C₈H₆BrN in P-1 by HSE06+D3 -> CBM effective mass 3.41 m₀
L12 TiRh₃, +1.2% biaxial strain in the (110) plane by LDA -> computed VBM–CBM gap 0.0 eV [experiment: unstrained TiRh3 (Pm-3m): band gap = 0 eV (a metal, no gap)]
Tl₂PbF₂I₄ in I4/mmm by LDA (remark: doubtful: it includes the strain energy of another functional's geometry) -> formation energy -1.1 eV per atom
ordered Ga₀.₂Al₀.₈As₀.₈Sb₀.₂ in I-4m2 by r2SCAN -> transverse sound velocity v_t of the polycrystalline aggregate 3.187 km s⁻¹, Debye temperature from elastic constants 364.8 K
Mn₃CoIn₄ in P4/mmm by PBEsol+DMFT -> largest screened d-shell local moment in the paramagnetic phase 3.228 Bohr magnetons, largest equal-time local magnetic moment of any d shell 3.433 Bohr magnetons
Cd2Hg3S5 in R3m, +2.4% uniaxial strain along [1-100], other dimensions held by PET-MAD-S 1.6 (machine-learned potential) -> strain energy per atom 3.685 meV per atom, σ (uniaxial, tension positive) 1.891 GPa
Bi₂O₂Se in I4/mmm, -2.4% uniaxial strain along [100], other dimensions held by HSE06 -> mean nearest-neighbour distance 2.479 Å, shortest Se nearest-neighbour distance 3.248 Å, maximum first-shell Se–neighbour separation r_max 3.876 Å
V₄C₃O in R-3m by MACE-MPA-0 (machine-learned potential) -> isotropic shear modulus μ (Hill approximation) 125.1 GPa, modulus of elasticity (Hill average) 322.6 GPa, elastic stiffness coefficient c11 420.0 GPa, elastic stiffness coefficient c12 156.1 GPa, elastic stiffness coefficient c13 168.7 GPa, elastic stiffness coefficient c33 473.1 GPa
V₃ReS₆Se₂ in Imm2 by rVV10 -> density of states N(E) averaged over approximately E_F ± 0.4 eV 0.268 states/eV per atom, spin polarisation in the vicinity of the Fermi level -22.96 %, largest on-site spin moment 0.798 Bohr magnetons
CrCo₂PdN in P4/mmm by PBEsol -> optical reflectivity at a wavelength of 589 nm 61.20 %, refractive index at a wavelength of 589 nm 3.017, extinction coefficient k at 589 nm 3.868, refractive index at a wavelength of 193 nm 1.391, extinction coefficient k at 193 nm 2.135
ordered Rb₀.₅Na₀.₅BaP in P-4m2 by PBEsol -> computed VBM–CBM gap 0.8 eV
Mg2CdZn2Te5 in I-4m2 by r2SCAN -> CBM effective mass 0.15 m₀
SrBi₂O₆ in P-31m, +3% uniaxial strain along [11-20] by r2SCAN -> median optical excitation energy 7.392 eV, strain energy per atom 5.148 meV per atom, σ (uniaxial, tension positive) 3.605 GPa
Al₃B₃As₄Sb₂ in P3m1 by PBEsol -> formation energy 0.1 eV per atom
MgAg₂F₈ in I422 by r2SCAN -> median optical excitation energy 4.266 eV
ScSi2 in I41/amd by r2SCAN -> crystallographic density D_x 3.243 g/cm3, mean nearest-neighbour distance 2.503 Å, cell parameter a 3.715 Å, c-axis length 15.01 Å, mean Sc-site bond distance (CN = 12) 2.978 Å
Hf₄CB in I4₁md by PBEsol -> computed VBM–CBM gap 0.0 eV
Fe₃GaIn₂ in P4/mmm by HSE06 (remark: doubtful: it includes the strain energy of another functional's geometry) -> formation energy 0.3 eV per atom
CdHfN2 in I41/amd by HSE06 -> computed VBM–CBM gap 1.6 eV
ZnPb₃Se₂Te₂ in R3m by HSE06 -> V/N 30 Å3/atom
SnSc₂Se₂Te₂ in Imm2 by r2SCAN -> V/N 28 Å3/atom
Cu₂PdAuSn₂ in P4/nmm by PBEsol -> formation energy -0.2 eV per atom
Ba₅Bi₂OTe in P4/mmm by LAK -> computed VBM–CBM gap 0.7 eV
SrZrN₂ in I-42d, at 1.5 GPa by r2SCAN-L -> CBM effective mass 0.60 m₀